Formula & Method & Remark & Result \\
\hline
LaZn (110)/AlP (110) interface & r2SCAN+rVV10 & this method failed a lab check: work of separation & work of interfacial separation 2.08 J/m² \\
GdGaO$_3$ (100)/InP (110) interface & r2SCAN+rVV10 & - & work of interfacial separation 0.676 J/m²; shortest distance across the interface 2.22 Å; interface dipole -0.327 eV \\